First-principles data

According to HSE06, Li2SrGeO4 in P3121 has a calculated band gap of 5.8 eV.
At the r2SCAN+rVV10 level, RbRh4Ge3 in P4/mmm shows a net moment of 0.0 μB/atom.